DFT results

DFT-HSE06 gives Sn3Ge3Si2 in R3m a theoretical energy band gap of 0.00 eV.
BEEF-vdW predicts that Ta₂ZnO₆ in P4₂/mnm has a theoretical minimum vertical band gap of 2.906 eV. Experiment gives Ta2ZnO6 (Pbcn) a band gap of 4.36 eV.
r2SCAN+rVV10 gives ordered TiS₀.₅Se₁.₅ in Pm a mean distance between the titanium site and the 6 closest atoms of 2.520 Å.
r2SCAN+SOC predicts that CaLaGa4 in F-43m has a theoretical energy band gap of 0.00 eV.
DFT-HSE06 predicts that Gd₃S₂F₄ in I4/mmm (-1.5% uniaxial strain parallel to [001]) has a net magnetization of 2.34 Bohr magnetons per atom.
DFT-r2SCAN predicts that MgYAu2 in P63/mmc has a length of lattice vector a of 4.635 Å, a lattice constant c of 9.052 Å, a ρ of 10.00 g/cc, a mean nearest-neighbour distance of 2.848 Å and a shortest Au–X distance (X any atom) of 2.785 Å.
r2SCAN+D3(BJ) predicts that TaNaI₆ in C2/m has a cell volume per atom of 38.9 A^3/atom.
DFT-HSE06 predicts that ordered MgSe₀.₁₂₅Te₀.₈₇₅ in Pmm2 (+3% uniaxial strain parallel to [010]) has an effective mass of electrons of 0.20 m_0.
DFT-HSE06 gives BiTeSe₃ in P2₁/m (under 1 GPa) a theoretical energy band gap of 0.00 eV.
PET-MAD-S 1.6 (machine-learned potential) gives ordered Cs₀.₅Rb₀.₅NaSe₀.₅S₀.₅ in C2 a cell volume per atom of 30.6 A^3/atom.
PET-OMat-S (machine-learned potential) gives In3PAs2 in Pm (Pm order with 50% unlike pairs) a cell volume per atom of 28.6 A^3/atom.
DFT-PBEsol gives Nb5Ir in Cmmm (at 12 GPa) a density of electronic states g(E) within roughly 0.2 eV on either side of the Fermi level of 0.565 states/eV per atom.